HfTi4Te10 (space group P-3m1), neutral Ti-on-Te antisite (site 4 of 5), 45-atom cell, from the pure elements by r2SCAN+D3(BJ) -> defect formation energy 3.52 eV
FrAgGeF₆ (space group P312), neutral Ag self-interstitial, 27-atom cell, from the pure elements by DFT-r2SCAN -> defect formation energy 2.18 eV
HfSe₅ (space group Cmcm), neutral vacancy on the Se sublattice (6-fold site), 36-atom cell, Hf-rich by BEEF-vdW (remark: doubtful: it includes the strain energy of another functional's geometry) -> defect formation energy 0.33 eV
NbW₂MoSe₈ (space group Cm), neutral Nb on the W site (site 2 of 2), 24-atom cell, from the pure elements by mBEEF (remark: doubtful: it includes the strain energy of another functional's geometry) -> defect formation energy -1.00 eV
C49 hafnium digermanide, neutral Ge on the Hf site, 30-atom cell, Hf-rich by DFT-r2SCAN (remark: doubtful: it includes the strain energy of another functional's geometry) -> defect formation energy 4.62 eV
Ni₄Ag₃In₃ (space group P3̄m1), neutral vacancy on the Ni sublattice (site 2 of 2), 30-atom cell, from the pure elements by r2SCAN+rVV10 -> defect formation energy -0.03 eV
Sr₂Au₄ZnSi₃ (space group P4̄m2), neutral vacancy on the Sr sublattice, 30-atom cell, from the pure elements by DFT (LDA) (remark: doubtful: it includes the strain energy of another functional's geometry) -> defect formation energy 4.54 eV
2H-AgNiO2 (space group P63/mmc), neutral F interstitial, 32-atom cell, from the pure elements by DFT-PBEsol (remark: doubtful) -> defect formation energy 1.54 eV
TiSn₄Se₁₀, neutral vacancy on the Se sublattice (site 1 of 5) in a sheet, 30-atom cell, from the pure elements by r2SCAN+rVV10 -> defect formation energy 1.25 eV
TiRh₂Sn (space group I4/mmm), neutral vacancy on the Rh sublattice, 32-atom cell, from the pure elements by PET-MAD-S 1.6 (machine-learned potential) -> defect formation energy 1.59 eV
Hf₄ZnInN₂ (space group P6̄m2), neutral In on the Zn site, 32-atom cell, from the pure elements by DFT-PBEsol -> defect formation energy -0.32 eV
K₂CdSnS₄ (space group C2), neutral K self-interstitial, 32-atom cell, from the pure elements by DFT-HSE06 -> defect formation energy 0.31 eV
SrCa₆Mg₂ (space group P4/mmm), neutral vacancy on the Ca sublattice (site 2 of 3), 36-atom cell, from the pure elements by DFT-r2SCAN -> defect formation energy 1.11 eV
Y₈CGe₃Te₄ (space group R3̄m), neutral Y self-interstitial, 32-atom cell, from the pure elements by DFT (LDA) (remark: doubtful: it includes the strain energy of another functional's geometry) -> defect formation energy 0.94 eV
Ta₅WC₆ (space group C2/m), neutral vacancy on the C sublattice (next to 6 Ta), 36-atom cell, from the pure elements by PET-OMat-S (machine-learned potential) -> defect formation energy 0.06 eV
Ta₄NbVN₆ (space group P6̄), neutral vanadium on the Ta site (site 3 of 3), 36-atom cell, from the pure elements by PET-MAD-S 1.6 (machine-learned potential) -> defect formation energy 0.70 eV